Computed values

4H-Ge (space group No. 194), phosphorus at a substitutional site | a hydrogen-like model (on r²SCAN's band mass) (remark: a hydrogen-like estimate) | deepest defect level from the nearest band edge (HSE06): 0.01 eV | phosphorus donor binding energy below the conduction band edge with the HSE06 hybrid functional: 0.01 eV
ZnIn2SnSb4 (space group I-42m), Hf on In's site | a hydrogen-like model (on r²SCAN's band mass) (remark: a hydrogen-like estimate) | deepest defect level from the nearest band edge (HSE06): 0.00 eV | hafnium donor binding energy below the conduction band edge with the HSE06 hybrid functional: 0.00 eV
NdSb3Se6 (space group P21/m), interstitial La | the study of a defect in HSE06 (with r²SCAN+rVV10's lattice and size correction) (remark: 4f levels left out) | deepest defect level from the nearest band edge (HSE06): 0.11 eV
Ga2BiP (space group I-42d), S on P's site | a hydrogen-like model (on r²SCAN+rVV10's band mass) (remark: a hydrogen-like estimate) | deepest defect level from the nearest band edge (HSE06): 0.00 eV | sulfur donor binding energy below the conduction band edge with the HSE06 hybrid functional: 0.00 eV
CdIn2GeN4 (space group I-42m), Cr on Cd's site | the study of a defect in HSE06 (with r²SCAN's lattice and size correction) | deepest defect level from the nearest band edge (HSE06): 0.57 eV
monoclinic Bi1 P1 Sr3 (space group No. 14), phosphorus-site sulfur | a hydrogen-like model (on r²SCAN+rVV10's band mass) (remark: a hydrogen-like estimate) | deepest defect level from the nearest band edge (HSE06): 0.01 eV | sulfur donor binding energy below the conduction band edge with the HSE06 hybrid functional: 0.01 eV
Ba4Bi2O (space group I4mm), S on Bi's site | a hydrogen-like model (on r²SCAN+rVV10's band mass) (remark: a hydrogen-like estimate) | deepest defect level from the nearest band edge (HSE06): 0.01 eV | sulfur donor binding energy below the conduction band edge with the HSE06 hybrid functional: 0.01 eV
tetragonal Ge1 In2 Se1 (space group No. 122), germanium-site arsenic | a hydrogen-like model (on r²SCAN's band mass) (remark: a hydrogen-like estimate) | deepest defect level from the nearest band edge (HSE06): 0.00 eV | arsenic donor binding energy below the conduction band edge with the HSE06 hybrid functional: 0.00 eV
wolframite-type ZnMoO4, zinc-site zirconium | the study of a defect in HSE06 (with r²SCAN's lattice and size correction) | deepest defect level from the nearest band edge (HSE06): 0.71 eV
Bi2SnS4 (space group R-3m), Br on S's site | a hydrogen-like model (on r²SCAN+rVV10's band mass) (remark: a hydrogen-like estimate) | deepest defect level from the nearest band edge (HSE06): 0.00 eV | bromine donor binding energy below the conduction band edge with the HSE06 hybrid functional: 0.00 eV
monoclinic Bi3 Sb1 Te6 (space group No. 11), missing antimony atom | the study of a defect in HSE06 (with r²SCAN+rVV10's lattice and size correction) | deepest defect level from the nearest band edge (HSE06): 0.48 eV
tetragonal Ga1 In1 N2 (space group No. 122), gallium-site ruthenium | the study of a defect in HSE06 (with r²SCAN's lattice and size correction) | deepest defect level from the nearest band edge (HSE06): 0.66 eV